DFT results

With DFT-HSE06, we obtain for a sheet of WSe2 (remark: doubtful: the step to a band edge, which was taken from another method's bands, may not hold here) a calculated lowest direct bandgap of 2.233 eV.

With DFT (LDA), we obtain for a 2D sheet of GeBiSbS4 (remark: doubtful: the gap is so narrow that the bands may be crossed or inverted) a calculated lowest direct bandgap of 0.433 eV.

With GLLB-SC, we obtain for a 2D sheet of MoSe2 (bilayer, parallel stacking, Se over Mo) a calculated lowest direct bandgap of 1.954 eV.

With PBE0@PBE, we obtain for a sheet of Sb2Se3 (two layers, turned 180°, Se over Se) a calculated lowest direct bandgap of 1.343 eV.

With PBE+D3(BJ), we obtain for a 2D sheet of BiSbTe3 (bilayer, one layer rotated by 180°, Te directly above Te) a calculated lowest direct bandgap of 0.821 eV.

Calculations on a 2D sheet of MoS2 (bilayer, 180° twist, S above a hollow site) with DFT (LDA) yield a calculated lowest direct bandgap of 1.764 eV.

Calculations on a 2D sheet of WSeTe with SCAN yield a calculated lowest direct bandgap of 1.482 eV.

Calculations on a 2D sheet of Hf2N2IBr (bilayer, parallel stacking, I over Hf) with HSE06@PBE yield a calculated lowest direct bandgap of 2.806 eV.

With HSE06@PBE, we obtain for a 2D sheet of AlInCdS4 (2L, parallel orientation, S eclipsing S) a calculated lowest direct bandgap of 1.876 eV.

With DFT (LDA), we obtain for a sheet of PtSe2 a calculated lowest direct bandgap of 1.486 eV.

Calculations on a 2D sheet of In2SeS (bilayer, 180° twist, Se on top of S) with DFT-HSE06 yield a calculated lowest direct bandgap of 2.206 eV.

With DFT-HSE06, we obtain for a 2D sheet of Sb2Se2Te (bilayer, 180° twist, Se on top of Sb) a calculated lowest direct bandgap of 0.659 eV.

With GLLB-SC, we obtain for a 2D sheet of PbSe a calculated lowest direct bandgap of 3.575 eV.

With vdW-DF-cx, we obtain for a 2D sheet of GaInTe2 (bilayer, one layer rotated by 180°, Te directly above Te) a calculated lowest direct bandgap of 1.250 eV.

Calculations on a 2D sheet of WTe2 (bilayer, 180° twist, Te above a hollow site) with DFT-HSE06 yield a calculated lowest direct bandgap of 1.630 eV.

Calculations on a 2D sheet of InS (2L, parallel orientation, S eclipsing S) with PBE0@PBE yield a calculated lowest direct bandgap of 3.010 eV.